Simulation summary

lanthanum yttrium sulfide(001) surface (P2_1/m), 15.6 Å film by r2SCAN+SOC → VBM depth below vacuum 6.03 eV
V2Ag2MgBaO8 (P-3), Zr substituting for vanadium (Zr_V), 16.7% Zr by DFT-r2SCAN → total magnetization of the cell 1 Bohr magnetons, maximum local spin moment 0.210 Bohr magnetons
Zn2CuIrBa4 (P-6m2), neutral Ba vacancy (V_Ba) (next to 3 Ir and 3 Zn), 32-atom cell by DFT-PBEsol → N(E) within ~0.4 eV of E_F 0.686 states/eV per atom
Mg2Si2PAs3 (C2), In substituting for Mg (In_Mg), 1 in 8 by DFT-r2SCAN → unit-cell parameter a 11.96 Å, b-axis length 5.923 Å, cell length c 5.889 Å, average of the 4 shortest interatomic distances from the doping site 2.662 Å, relative change in volume per atom 0.505 %
Zn4P6N12Se (I-43m), neutral N vacancy (V_N), 46-atom cell by DFT-r2SCAN (remark: doubtful) → computed largest spacing between adjacent energy levels near the Fermi level 1.491 eV
ZnBeS2(100) surface (Pna2_1), 9.3 Å film by r2SCAN+D3(BJ) → computed VBM–CBM gap 3.74 eV
CoCr2C(010) surface (Pnma), 9.7 Å film by DFT (LDA) → electron work function 3.46 eV
Hf3N (P6_322), Mo substituting for Hf (Mo_Hf), 1 in 18 by DFT-r2SCAN → unit-cell parameter a 5.541 Å, cell length c 5.154 Å, average of the 2 shortest interatomic distances from the doping site 2.161 Å, relative change in volume per atom -1.674 %
Fe6CoPtNi4 (Cm), neutral Pt-on-Ni antisite (site 3 of 4), 36-atom cell by DFT-PBEsol → N(E) within ~0.4 eV of E_F 0.991 states/eV per atom, spin polarisation near the Fermi level -16.43 %, total magnetization of the cell 58.5 Bohr magnetons, maximum local spin moment 2.643 Bohr magnetons
Ba2Ca4Bi3F2 (I4/mmm) by vdW-DF3-opt1 → N(E) within ~0.4 eV of E_F 0.571 states/eV per atom
Sc3Ga, (10-10) film, about 11 Å thick by DFT-PBEsol → N(E) within ~0.2 eV of E_F 1.528 states/eV per atom
barium fluosilicate(110) surface (Fm-3m), 6.0 Å film by DFT-HSE06 → electron affinity (EA) 1.99 eV
Au6SrBa2 (P6/mmm) by DFT-r2SCAN → cell volume per atom 27.5 Å^3/atom
stannite-type CdCu2GeTe4, As substituting for Te (As_Te), 1 in 16 by DFT-r2SCAN → unit-cell parameter a 6.132 Å, cell length c 12.00 Å, average of the 4 shortest interatomic distances from the doping site 2.439 Å, relative change in volume per atom -1.638 %
NiCo5Cr2S8 (I-4m2) by PET-OMat-S (machine-learned potential) → cell volume per atom 17.1 Å^3/atom
Sc3NiGa3Si2 (P31m), neutral Sc vacancy, 27-atom cell by DFT-PBEsol → N(E) within ~0.4 eV of E_F 0.397 states/eV per atom